DFT results

formula, space group, system, method, result, measured
TiO2-II, Pbcn, "(010) surface, 11.0 Å film", Buckingham (force field), surface energy 1.85 J/m2, "TiO2 (rutile, P42/mnm): mean surface energy = 2.2 J/m² (anhydrous surface)"
NbMoSe4, Pmma, -, PBE+D3(BJ), lowest optical phonon at the zone centre (negative if imaginary) 24.73 cm⁻¹, -